| formula | case | theory | remark | result |
|---|---|---|---|---|
| V_O–N complex near the a-Al2O3/a-InGaZn4O7 interface | 2.2 angstroms inside the InGaZn4O7 (amorphous) from interface 1 | DFT-HSE06 | one site in one model; shallow levels aren't counted; the defect moves or rebonds away from this site; includes a wider rearrangement of the stack; a more oxidized form may be more stable | energetically favored charge state with the Fermi level at the top of the valence band of amorphous InGaZn4O7 5 e |
| Sc_Hf point defect close to the interface of amorphous HfO2 on amorphous InGaZn4O7 | 0.7 Å from interface 1 in a-HfO2, coordinated by 5 O | HISS | one site in one model; shallow levels aren't counted | energetically favored charge state with the Fermi level at the top of the valence band of amorphous InGaZn4O7 1 e; stable charge state at the CBM of amorphous InGaZn4O7 -1 e |